{"formula": "orthorhombic YCoH4", "sg": "Cmcm, No. 63", "xc": "r2SCAN", "magnetic moment per atom [μB per atom]": 0.00}
{"formula": "orthorhombic NdIrPt2Be2", "sg": "Cmmm, No. 65", "xc": "r²SCAN+rVV10", "remark": "4f moments left out", "magnetic moment per atom [μB per atom]": 0.00}
{"formula": "hexagonal YAuSn", "sg": "P63mc, No. 186", "xc": "r2SCAN", "magnetic moment per atom [μB per atom]": 0.00}
{"formula": "KF3", "sg": "P4/mbm", "xc": "r2SCAN", "magnetic moment per atom [μB per atom]": 0.00}
{"formula": "KScO2", "sg": "R-3m", "xc": "r2SCAN", "magnetic moment per atom [μB per atom]": 0.00}
{"formula": "monoclinic PbNbNBr4", "sg": "C2, No. 5", "xc": "r²SCAN+rVV10", "magnetic moment per atom [μB per atom]": 0.00}
{"formula": "monoclinic BAsO4", "sg": "P2/c, No. 13", "xc": "r2SCAN", "magnetic moment per atom [μB per atom]": 0.00}
{"formula": "monoclinic AgI3", "sg": "C2, No. 5", "xc": "r²SCAN+rVV10", "magnetic moment per atom [μB per atom]": 0.00}
{"formula": "Zr3TiO8", "sg": "Pc", "xc": "r2SCAN", "magnetic moment per atom [μB per atom]": 0.00}
{"formula": "tetragonal Na2CdSe2", "sg": "P-4m2, No. 115", "xc": "r²SCAN+rVV10", "magnetic moment per atom [μB per atom]": 0.00}
{"formula": "rhombohedral Li2Ca2(CO3)3", "sg": "R32, No. 155", "xc": "r2SCAN", "magnetic moment per atom [μB per atom]": 0.00}
{"formula": "monoclinic Ge(NH3)F2", "sg": "Cm, No. 8", "xc": "HSE06+D3", "magnetic moment per atom [μB per atom]": 0.00}
{"formula": "Cs2O2", "sg": "Immm", "xc": "r2SCAN", "magnetic moment per atom [μB per atom]": 0.00}
{"formula": "tetragonal WAl2", "sg": "I4/mmm, No. 139", "xc": "r2SCAN", "magnetic moment per atom [μB per atom]": 0.00}
{"formula": "tetragonal La3MgO4N", "sg": "P4/mmm, No. 123", "xc": "HSE06", "magnetic moment per atom [μB per atom]": 0.00}
{"formula": "Li2NiF4", "sg": "I4/mmm", "xc": "r²SCAN+U", "magnetic moment per atom [μB per atom]": 0.00}
{"formula": "tetragonal Cu2SiSe4", "sg": "I-4, No. 82", "xc": "r2SCAN", "magnetic moment per atom [μB per atom]": 0.00}
{"formula": "hexagonal Li5(O2)F3", "sg": "P-6m2, No. 187", "xc": "r2SCAN", "magnetic moment per atom [μB per atom]": 0.00}
{"formula": "monoclinic Cs2SiTe4", "sg": "C2/m, No. 12", "xc": "r²SCAN+rVV10", "magnetic moment per atom [μB per atom]": 0.00}
{"formula": "cubic AgAu2Zn", "sg": "Fm-3m, No. 225", "xc": "r2SCAN", "magnetic moment per atom [μB per atom]": 0.00}
{"formula": "hexagonal CdS", "sg": "P63/mmc, No. 194", "xc": "HSE06+D3", "magnetic moment per atom [μB per atom]": 0.00}
{"formula": "rhombohedral Bi2GeTe4", "sg": "R-3m, No. 166", "xc": "optB86b-vdW", "magnetic moment per atom [μB per atom]": 0.00}
{"formula": "orthorhombic Rb2CrSe2", "sg": "Ibam, No. 72", "xc": "r²SCAN+rVV10", "magnetic moment per atom [μB per atom]": 0.00}
{"formula": "monoclinic RbK(IO3)2", "sg": "P21/c, No. 14", "xc": "r2SCAN", "magnetic moment per atom [μB per atom]": 0.00}
{"formula": "Li2LaSn", "sg": "Fm-3m", "xc": "PBE", "magnetic moment per atom [μB per atom]": 0.00}
{"formula": "tetragonal PbGe2", "sg": "I41/amd, No. 141", "xc": "r2SCAN", "magnetic moment per atom [μB per atom]": 0.00}
{"formula": "Ba3Pt4Sb2", "sg": "P-62m", "xc": "r²SCAN+rVV10", "magnetic moment per atom [μB per atom]": 0.00}
{"formula": "Na3BiS4", "sg": "I-43m", "xc": "r2SCAN", "magnetic moment per atom [μB per atom]": 0.00}
{"formula": "trigonal ZrTc3Ga2", "sg": "P-3m1, No. 164", "xc": "r2SCAN", "magnetic moment per atom [μB per atom]": 0.35}
{"formula": "monoclinic Cd2ZnTe3", "sg": "Cc, No. 9", "xc": "r²SCAN+rVV10", "magnetic moment per atom [μB per atom]": 0.00}
{"formula": "orthorhombic Li2MgH4", "sg": "Cmmm, No. 65", "xc": "r²SCAN+rVV10", "magnetic moment per atom [μB per atom]": 0.00}
{"formula": "tetragonal CaTl3O", "sg": "P4/mmm, No. 123", "xc": "r²SCAN+rVV10", "magnetic moment per atom [μB per atom]": 0.00}